Simulation summary

compound & case & method & result \\
\hline
CsCl-type RuAl Σ3 (112)[11̄0] symmetric tilt boundary with Si replacing Ru & areal solute density 2.29 atoms/nm² & r2SCAN & shortest Si-Ru distance 2.40 Å; shortest Si-Al distance 2.60 Å; Bader charge of the Si solute -0.48 e; expansion normal to the boundary, relative to the clean one -0.02 Å \\
Si at the (10-13)[1-210] symmetric tilt grain boundary in hcp Ru & substituting for Ru, 2.25 solute atoms per nm² & r2SCAN & shortest Si-Ru distance 2.43 Å; Bader charge of the Si solute 0.46 e; expansion normal to the boundary, relative to the clean one -0.04 Å \\